Within HSE03, TaFePd₁₄ (P4/mmm) is found to have a density of states within about 0.4 eV of the Fermi level of 0.602 states/eV per atom, a spin polarisation near the Fermi level of -27.44 % and a largest spin moment on one atom of 3.847 μB.

Within DFT (PBEsol), Mo_Ti in Ti₃Se₄ (P6₃/m) (substitution level 1/12) (remark: doubtful: the average over energy may be far from the value at the Fermi level itself, and can even change the other way) is found to have a density of states within about 0.4 eV of the Fermi level of 0.566 states/eV per atom.

Within DFT (PBEsol), Sb_Ca in CaRhF₆ (R3̄) (substitution level 1/4) is found to have a density of states within about 0.4 eV of the Fermi level of 0.586 states/eV per atom, a spin polarisation near the Fermi level of -50.60 %, a net spin moment of the cell of 2.999 μB and a largest spin moment on one atom of 0.558 μB.

Within rev-vdW-DF2, Au₃In₂Sb (C2/m) (remark: doubtful) is found to have a density of states within about 0.4 eV of the Fermi level of 0.389 states/eV per atom.

Within r²SCAN+D3(BJ)-ATM+SOC, Ba₄Ag₃Ga (Pmm2) is found to have a density of states within about 0.4 eV of the Fermi level of 0.781 states/eV per atom.

Within HSE06 hybrid DFT, Y2Pd4GaSn3 (C222) is found to have a density of states within about 0.4 eV of the Fermi level of 0.408 states/eV per atom.

Within DFT (PBEsol), FeMnNi3 (Imm2) is found to have a density of states within about 0.4 eV of the Fermi level of 1.260 states/eV per atom, a spin polarisation near the Fermi level of 1.34 % and a largest spin moment on one atom of 2.632 μB.

Au_Fe in FeB (Cmcm) (substitution level 1/12) was studied in mTASK, where its density of states within about 0.4 eV of the Fermi level equals 0.416 states/eV per atom, its spin polarisation near the Fermi level equals -36.63 %, its net spin moment of the cell equals 24.37 μB and its largest spin moment on one atom equals 2.565 μB.

A neutral Pt-on-V antisite in V2Pt3 (I4/mmm) (25-atom cell) was studied in r2SCAN meta-GGA, where its density of states within about 0.4 eV of the Fermi level equals 0.832 states/eV per atom.

Within HSE12s, neutral V_Ba (16-fold site) in Ba₅Al₅Si (P6̄m2) (44 atoms/cell) is found to have a density of states within about 0.4 eV of the Fermi level of 0.450 states/eV per atom.

Ir_Pt (next to 12 Pt) in Pt₇Cu (Fm3̄m) (substitution level 1/28) was studied in HSE12, where its density of states within about 0.4 eV of the Fermi level equals 0.742 states/eV per atom.

Within DFT (PBEsol), neutral Oᵢ in BaNi₄Au₈ (I4/mmm) (26 atoms/cell) (remark: doubtful: it relaxed to a cell whose proportions differ from the given one's by over 8%) is found to have a density of states within about 0.4 eV of the Fermi level of 0.821 states/eV per atom.

C15 LaIr₂ was studied in HSE06 hybrid DFT, where its density of states within about 0.4 eV of the Fermi level equals 0.459 states/eV per atom.

Within HISS, neutral V_Ta in LaTa₆Sn₆ (P6/mmm) (26 atoms/cell) is found to have a density of states within about 0.4 eV of the Fermi level of 0.327 states/eV per atom.

Within HSE12, Mo substituting for Ti in MoSi2-type Ti2Pd (I4/mmm) (1 in 18) (remark: doubtful: it relaxed to a cell whose proportions differ from the given one's by over 8%) is found to have a density of states within about 0.4 eV of the Fermi level of 0.436 states/eV per atom.

Ti₄Cu₂O (Fd3̄m) was studied in DFT-LDA, where its density of states within about 0.4 eV of the Fermi level equals 0.974 states/eV per atom and its largest spin moment on one atom equals 0.000 μB.